DFT results

Calculations on a Si dangling bond (backed by three Si, a centre of the Pb family) near the interface of SiO₂ on a Si(110) substrate (0.8 Å into the Si from interface 2, total charge 0, reaction: Si• + H2 → Si-H + H) with r2SCAN+rVV10 (remark: one path at one site in one model; the released atom ends up bonded, not free; the same calculation in HSE06 missed its lab check) yield a forward activation energy of 1.00 eV, an activation energy for the reverse reaction, Ea,r of 0.30 eV and an energy of the final state relative to the initial state of 0.70 eV.
With HISS, we obtain for a Si dangling bond (backed by two Si and one Ge, a model of the Pb1 centre) near the interface of SiO₂/Si₀.₇₅Ge₀.₂₅(001) strained to Si (1.0 Å into the Si0.75Ge0.25 from interface 1, total charge 0, reaction: Si• + HCl → Si-Cl + H) (remark: one path at one site in one model; a route with other bond changes is lower; not checked against measurements) a forward activation energy of 1.74 eV and an activation energy for the reverse reaction, Ea,r of 0.51 eV.